Simulation summary

CaSnGe4Te6 (space group Cm) by hybrid DFT (HSE06) -> computed electronic band gap 0.91 eV
KBr3 (space group Pbca) by DD-r2SCANH with spin-orbit coupling -> computed electronic band gap 4.22 eV
LiSrH2I (space group P4/nmm) by DFT (r2SCAN) -> computed electronic band gap 1.27 eV
PdAu2Zn (space group P4/mmm) by DFT (r2SCAN) -> computed electronic band gap 0.00 eV
Cs3YF6 (space group I4/mmm) by hybrid DFT (HSE06) -> computed electronic band gap 7.32 eV
SrTeI (space group P21/c) by r2SCAN+rVV10 -> computed electronic band gap 0.77 eV
Sr2CaF6 (space group Immm) by hybrid DFT (HSE06) -> computed electronic band gap 9.07 eV
CsInSiS4 (space group P4/nbm) by hybrid DFT (HSE06) -> computed electronic band gap 4.05 eV
Y2Se3Br (space group Immm) by hybrid DFT (HSE06) -> computed electronic band gap 1.03 eV
MgAlSbTe (space group Pmn21) by an optimally tuned hybrid with spin-orbit coupling -> computed electronic band gap 2.48 eV
TlBa2TaO6 (space group Fm-3m) by hybrid DFT (HSE06) -> computed electronic band gap 4.05 eV
In4S3 (space group Pnnm) by DFT (r2SCAN) -> computed electronic band gap 0.87 eV